DFT results

NiPtSi2 (No. 26), -2.25% biaxial strain in the (001) plane; DFT-PBEsol; density of states at the Fermi energy 0.243 states/eV per atom
Sr2TiNbSe6 (P-3m1); DFT-PBE; density of states at the Fermi energy 0.148 states/eV per atom; elastic stiffness c11 69.55 GPa; elastic stiffness c12 36.77 GPa; elastic stiffness c13 19.80 GPa; elastic stiffness c33 98.73 GPa; elastic stiffness c44 -17.30 GPa
TiWCN (No. 164); DFT-r2SCAN; density of states at the Fermi energy 0.670 states/eV per atom
ordered Sc0.5Al0.5Ti2N (No. 187); DFT-PBEsol; density of states at the Fermi energy 0.743 states/eV per atom
Pb2CoMnY2 (No. 115); DFT-PBEsol; density of states at the Fermi energy 0.748 states/eV per atom; spin polarization around the Fermi energy 30.45 %; largest on-site spin moment 3.348 μ_B
face-centered cubic Pt; revPBE; density of states at the Fermi energy 2.027 states/eV per atom; average electron speed at the Fermi level 4.040 10⁵ m/s
SnMn2V (No. 40); DFT-PBEsol (remark: doubtful); density of states at the Fermi energy 0.744 states/eV per atom; spin polarization around the Fermi energy 1.07 %; largest on-site spin moment 2.074 μ_B
RhRu (No. 221); DFT-PBE (remark: doubtful); density of states at the Fermi energy 1.697 states/eV per atom